DFT results

[AM05] Cd1 Cs1 F6 Ni1 Rb1 [F-43m], spins alternating (001) planes: magnetization M = 0.0 μB per atom